Calculated properties

scalar-relativistic CCSD(T) gives a single gas-phase pair of neutral O and La atoms (head-on impact, CM-frame energies, lowest electronic state obtained) (remark: not checked against measurements) a minimum internuclear distance at a collision energy of 1 eV of 1.353 Å, a minimum internuclear distance at a collision energy of 3 eV of 1.321 Å, a minimum internuclear distance at a collision energy of 10 eV of 1.237 Å, a minimum internuclear distance at a collision energy of 30 eV of 1.105 Å, a minimum internuclear distance at a collision energy of 100 eV of 0.913 Å and a minimum internuclear distance at a collision energy of 300 eV of 0.701 Å.
scalar-relativistic r²SCAN predicts that a single gas-phase pair of neutral Y and Bi atoms (head-on impact, CM-frame energies, lowest electronic state obtained) (remark: not checked against measurements; lacks spin-orbit coupling, which matters here) has a minimum internuclear distance at a collision energy of 1 eV of 2.179 Å, a minimum internuclear distance at a collision energy of 3 eV of 2.076 Å, a minimum internuclear distance at a collision energy of 10 eV of 1.869 Å, a minimum internuclear distance at a collision energy of 30 eV of 1.599 Å and a minimum internuclear distance at a collision energy of 100 eV of 1.278 Å.
scalar-relativistic Hartree-Fock gives a single gas-phase pair of neutral Rb and Cs atoms (head-on impact, CM-frame energies, lowest electronic state obtained) (remark: not checked against measurements) a minimum internuclear distance at a collision energy of 1000 eV of 0.705 Å and a minimum internuclear distance at a collision energy of 3000 eV of 0.4946 Å.
scalar-relativistic CCSD(T) predicts that an isolated pair of neutral Nb and Lu atoms (lowest electronic state found, head-on collision, by centre-of-mass energy) (remark: not checked against measurements) has a minimum internuclear distance at a collision energy of 30 eV of 1.412 Å.
scalar-relativistic MP2 predicts that a single gas-phase pair of neutral In and Hf atoms (head-on impact, CM-frame energies, lowest electronic state obtained) (remark: not checked against measurements; lacks spin-orbit coupling, which matters here) has a minimum internuclear distance at a collision energy of 30 eV of 1.526 Å and a minimum internuclear distance at a collision energy of 100 eV of 1.224 Å.
scalar-relativistic LDA predicts that a single gas-phase pair of neutral Cr and Sr atoms (head-on impact, CM-frame energies, lowest electronic state obtained) (remark: not checked against measurements) has a minimum internuclear distance at a collision energy of 1 eV of 2.065 Å, a minimum internuclear distance at a collision energy of 3 eV of 1.803 Å, a minimum internuclear distance at a collision energy of 10 eV of 1.529 Å, a minimum internuclear distance at a collision energy of 30 eV of 1.294 Å, a minimum internuclear distance at a collision energy of 100 eV of 1.032 Å and a minimum internuclear distance at a collision energy of 300 eV of 0.803 Å.
scalar-relativistic MP2 gives a single gas-phase pair of neutral Ne and Ni atoms (head-on impact, CM-frame energies, lowest electronic state obtained) (remark: not checked against measurements) a minimum internuclear distance at a collision energy of 3 eV of 1.540 Å, a minimum internuclear distance at a collision energy of 10 eV of 1.294 Å, a minimum internuclear distance at a collision energy of 30 eV of 1.062 Å, a minimum internuclear distance at a collision energy of 100 eV of 0.819 Å, a minimum internuclear distance at a collision energy of 300 eV of 0.599 Å and a minimum internuclear distance at a collision energy of 1000 eV of 0.4084 Å.
scalar-relativistic MP2 predicts that an isolated pair of neutral Rh and Cs atoms (lowest electronic state found, head-on collision, by centre-of-mass energy) (remark: not checked against measurements; less sure, as one determinant describes the pair poorly) has a minimum internuclear distance at a collision energy of 300 eV of 0.980 Å.
scalar-relativistic ωB97M-V gives a single gas-phase pair of neutral In and Lu atoms (head-on impact, CM-frame energies, lowest electronic state obtained) (remark: not checked against measurements) a minimum internuclear distance at a collision energy of 1 eV of 2.243 Å, a minimum internuclear distance at a collision energy of 3 eV of 2.086 Å, a minimum internuclear distance at a collision energy of 10 eV of 1.819 Å, a minimum internuclear distance at a collision energy of 30 eV of 1.534 Å, a minimum internuclear distance at a collision energy of 100 eV of 1.225 Å and a minimum internuclear distance at a collision energy of 300 eV of 0.967 Å.
scalar-relativistic CCSD(T) gives an isolated pair of neutral Rb and Te atoms (lowest electronic state found, head-on collision, by centre-of-mass energy) (remark: not checked against measurements) a minimum internuclear distance at a collision energy of 1000 eV of 0.696 Å and a minimum internuclear distance at a collision energy of 3000 eV of 0.4879 Å.
scalar-relativistic CCSD(T) gives a single gas-phase pair of neutral C and F atoms (head-on impact, CM-frame energies, lowest electronic state obtained) (remark: not checked against measurements) a minimum internuclear distance at a collision energy of 1000 eV of 0.229 Å and a minimum internuclear distance at a collision energy of 3000 eV of 0.1255 Å.
scalar-relativistic ωB97M-V predicts that a single gas-phase pair of neutral Cr and Kr atoms (head-on impact, CM-frame energies, lowest electronic state obtained) (remark: not checked against measurements) has a minimum internuclear distance at a collision energy of 1000 eV of 0.564 Å and a minimum internuclear distance at a collision energy of 3000 eV of 0.3902 Å.
scalar-relativistic LDA gives a single gas-phase pair of neutral H and Na atoms (head-on impact, CM-frame energies, lowest electronic state obtained) (remark: not checked against measurements) a minimum internuclear distance at a collision energy of 1 eV of 1.148 Å, a minimum internuclear distance at a collision energy of 3 eV of 1.022 Å, a minimum internuclear distance at a collision energy of 10 eV of 0.775 Å, a minimum internuclear distance at a collision energy of 30 eV of 0.516 Å, a minimum internuclear distance at a collision energy of 100 eV of 0.3235 Å and a minimum internuclear distance at a collision energy of 300 eV of 0.1961 Å.
scalar-relativistic CCSD(T) gives a single gas-phase pair of neutral Ne and Cr atoms (head-on impact, CM-frame energies, lowest electronic state obtained) (remark: not checked against measurements) a minimum internuclear distance at a collision energy of 1 eV of 1.943 Å, a minimum internuclear distance at a collision energy of 3 eV of 1.629 Å, a minimum internuclear distance at a collision energy of 10 eV of 1.340 Å, a minimum internuclear distance at a collision energy of 30 eV of 1.103 Å, a minimum internuclear distance at a collision energy of 100 eV of 0.814 Å and a minimum internuclear distance at a collision energy of 300 eV of 0.586 Å.
scalar-relativistic CCSD(T) gives a single gas-phase pair of neutral K and W atoms (head-on impact, CM-frame energies, lowest electronic state obtained) (remark: not checked against measurements; lacks spin-orbit coupling, which matters here; less sure, as one determinant describes the pair poorly) a minimum internuclear distance at a collision energy of 1 eV of 2.198 Å.
scalar-relativistic CCSD(T) gives an isolated pair of neutral La and Tl atoms (lowest electronic state found, head-on collision, by centre-of-mass energy) (remark: not checked against measurements; less sure, as one determinant describes the pair poorly) a minimum internuclear distance at a collision energy of 1000 eV of 0.790 Å.
scalar-relativistic PBE0 gives a single gas-phase pair of neutral S and Mo atoms (head-on impact, CM-frame energies, lowest electronic state obtained) (remark: not checked against measurements) a minimum internuclear distance at a collision energy of 1000 eV of 0.538 Å and a minimum internuclear distance at a collision energy of 3000 eV of 0.3667 Å.
scalar-relativistic MP2 predicts that a single gas-phase pair of neutral Ni and Kr atoms (head-on impact, CM-frame energies, lowest electronic state obtained) (remark: not checked against measurements) has a minimum internuclear distance at a collision energy of 30 eV of 1.253 Å, a minimum internuclear distance at a collision energy of 100 eV of 1.006 Å, a minimum internuclear distance at a collision energy of 300 eV of 0.799 Å, a minimum internuclear distance at a collision energy of 1000 eV of 0.582 Å and a minimum internuclear distance at a collision energy of 3000 eV of 0.4042 Å.
scalar-relativistic MP2 predicts that a single gas-phase pair of neutral Ni and Hf atoms (head-on impact, CM-frame energies, lowest electronic state obtained) (remark: not checked against measurements; less sure, as one determinant describes the pair poorly) has a minimum internuclear distance at a collision energy of 300 eV of 0.843 Å.
scalar-relativistic r²SCAN predicts that a single gas-phase pair of neutral Mg and Bi atoms (head-on impact, CM-frame energies, lowest electronic state obtained) (remark: not checked against measurements; lacks spin-orbit coupling, which matters here) has a minimum internuclear distance at a collision energy of 1 eV of 2.166 Å, a minimum internuclear distance at a collision energy of 3 eV of 1.970 Å, a minimum internuclear distance at a collision energy of 10 eV of 1.677 Å, a minimum internuclear distance at a collision energy of 30 eV of 1.372 Å and a minimum internuclear distance at a collision energy of 100 eV of 1.064 Å.
scalar-relativistic PBE0 gives a single gas-phase pair of neutral Cl and I atoms (head-on impact, CM-frame energies, lowest electronic state obtained) (remark: not checked against measurements) a minimum internuclear distance at a collision energy of 1000 eV of 0.592 Å and a minimum internuclear distance at a collision energy of 3000 eV of 0.3979 Å.
scalar-relativistic MP2 gives a single gas-phase pair of neutral Li and Lu atoms (head-on impact, CM-frame energies, lowest electronic state obtained) (remark: not checked against measurements) a minimum internuclear distance at a collision energy of 1000 eV of 0.3435 Å and a minimum internuclear distance at a collision energy of 3000 eV of 0.2167 Å.
scalar-relativistic r²SCAN predicts that an isolated pair of neutral Ne and Cs atoms (lowest electronic state found, head-on collision, by centre-of-mass energy) (remark: not checked against measurements) has a minimum internuclear distance at a collision energy of 1 eV of 2.278 Å, a minimum internuclear distance at a collision energy of 3 eV of 1.980 Å, a minimum internuclear distance at a collision energy of 10 eV of 1.631 Å, a minimum internuclear distance at a collision energy of 30 eV of 1.297 Å, a minimum internuclear distance at a collision energy of 100 eV of 0.988 Å and a minimum internuclear distance at a collision energy of 300 eV of 0.754 Å.
scalar-relativistic r²SCAN gives a single gas-phase pair of neutral Ir and Tl atoms (head-on impact, CM-frame energies, lowest electronic state obtained) (remark: not checked against measurements) a minimum internuclear distance at a collision energy of 300 eV of 1.041 Å, a minimum internuclear distance at a collision energy of 1000 eV of 0.792 Å and a minimum internuclear distance at a collision energy of 3000 eV of 0.596 Å.
scalar-relativistic MP2 predicts that a single gas-phase pair of neutral Si and Ga atoms (head-on impact, CM-frame energies, lowest electronic state obtained) (remark: not checked against measurements) has a minimum internuclear distance at a collision energy of 3000 eV of 0.3152 Å.
scalar-relativistic CCSD(T) gives an isolated pair of neutral Te and Os atoms (lowest electronic state found, head-on collision, by centre-of-mass energy) (remark: not checked against measurements; lacks spin-orbit coupling, which matters here) a minimum internuclear distance at a collision energy of 1 eV of 1.949 Å, a minimum internuclear distance at a collision energy of 3 eV of 1.875 Å, a minimum internuclear distance at a collision energy of 10 eV of 1.721 Å, a minimum internuclear distance at a collision energy of 30 eV of 1.524 Å and a minimum internuclear distance at a collision energy of 100 eV of 1.263 Å.
scalar-relativistic r²SCAN predicts that a single gas-phase pair of neutral K and Te atoms (head-on impact, CM-frame energies, lowest electronic state obtained) (remark: not checked against measurements) has a minimum internuclear distance at a collision energy of 1 eV of 2.181 Å, a minimum internuclear distance at a collision energy of 3 eV of 2.039 Å, a minimum internuclear distance at a collision energy of 10 eV of 1.773 Å, a minimum internuclear distance at a collision energy of 30 eV of 1.473 Å, a minimum internuclear distance at a collision energy of 100 eV of 1.153 Å and a minimum internuclear distance at a collision energy of 300 eV of 0.860 Å.
scalar-relativistic CCSD(T) predicts that a single gas-phase pair of neutral Cl and Fe atoms (head-on impact, CM-frame energies, lowest electronic state obtained) (remark: not checked against measurements) has a minimum internuclear distance at a collision energy of 10 eV of 1.367 Å, a minimum internuclear distance at a collision energy of 30 eV of 1.158 Å, a minimum internuclear distance at a collision energy of 100 eV of 0.892 Å, a minimum internuclear distance at a collision energy of 300 eV of 0.691 Å, a minimum internuclear distance at a collision energy of 1000 eV of 0.4752 Å and a minimum internuclear distance at a collision energy of 3000 eV of 0.3184 Å.
scalar-relativistic CCSD(T) predicts that a single gas-phase pair of neutral Cd and Re atoms (head-on impact, CM-frame energies, lowest electronic state obtained) (remark: not checked against measurements; lacks spin-orbit coupling, which matters here) has a minimum internuclear distance at a collision energy of 3 eV of 2.163 Å, a minimum internuclear distance at a collision energy of 10 eV of 1.843 Å, a minimum internuclear distance at a collision energy of 30 eV of 1.545 Å and a minimum internuclear distance at a collision energy of 100 eV of 1.232 Å.
scalar-relativistic Hartree-Fock gives a single gas-phase pair of neutral Ca and Sn atoms (head-on impact, CM-frame energies, lowest electronic state obtained) (remark: not checked against measurements) a minimum internuclear distance at a collision energy of 1 eV of 2.373 Å, a minimum internuclear distance at a collision energy of 3 eV of 2.183 Å, a minimum internuclear distance at a collision energy of 10 eV of 1.831 Å, a minimum internuclear distance at a collision energy of 30 eV of 1.484 Å, a minimum internuclear distance at a collision energy of 100 eV of 1.141 Å and a minimum internuclear distance at a collision energy of 300 eV of 0.849 Å.
scalar-relativistic r²SCAN gives an isolated pair of neutral H and Re atoms (lowest electronic state found, head-on collision, by centre-of-mass energy) (remark: not checked against measurements) a minimum internuclear distance at a collision energy of 300 eV of 0.3707 Å, a minimum internuclear distance at a collision energy of 1000 eV of 0.2231 Å and a minimum internuclear distance at a collision energy of 3000 eV of 0.1294 Å.
scalar-relativistic CCSD(T) predicts that a single gas-phase pair of neutral O and Ni atoms (head-on impact, CM-frame energies, lowest electronic state obtained) (remark: not checked against measurements) has a minimum internuclear distance at a collision energy of 1000 eV of 0.3828 Å and a minimum internuclear distance at a collision energy of 3000 eV of 0.2391 Å.